Computed values

With r2SCAN+rVV10, we obtain for the reaction O-H* + HfCp(NMe2)3 → O-Hf(C5H5)(NMe2)2* + HNMe2 (HfCp(NMe2)3 = (cyclopentadienyl)tris(dimethylamido)hafnium) on SiO$_{2}$(101) (α-cristobalite, 4.9 single SiOH/nm²) (1.63 nm² cell) a Bader net atomic charge of the reacting O at the saddle point of -1.54 e, a Bader net atomic charge of the reacting H at the saddle point of 0.57 e, a Bader net atomic charge of the reacting Hf at the saddle point of 2.35 e and a Bader net atomic charge of the reacting N at the saddle point of -1.25 e.

With r2SCAN+rVV10, we obtain for the reaction O-H* + HfCpCl3 → O-Hf(C5H5)Cl2* + HCl (HfCpCl3 = trichloro(cyclopentadienyl)hafnium) at a full inhibitor layer of acetylacetone (enol) (bound by Hacac + OH* → C5H7O2* + H2O; 3.3 per nm²) on a-HfO$_{2}$ slab with 6.7 surface OH per nm² (1.19 nm² cell) (remark: a surface atom is drawn up, over an unknown barrier; an unconfirmed saddle; one patch of a glass that a learned potential made) a Bader net atomic charge of the reacting O at the saddle point of -1.27 e, a Bader net atomic charge of the reacting H at the saddle point of 0.36 e, a Bader net atomic charge of the reacting Hf at the saddle point of 2.39 e and a Bader net atomic charge of the reacting Cl at the saddle point of -0.39 e.